First-principles data

crystal, functional, remark, activation barrier from the adsorbed reactant [eV]
reaction Al(CH3CH(CH2)CH3)3Cl* → Al(CH3CH(CH2)CH3)2Cl* + CH3CH(CH2)CH3* on Al-terminated γ-TiAl(110), r2SCAN+rVV10//rev-vdW-DF2, "the same calculation in rev-vdW-DF2 missed its lab check; only an estimate, as no saddle converged; the slab's lower magnetic state isn't used", 0.46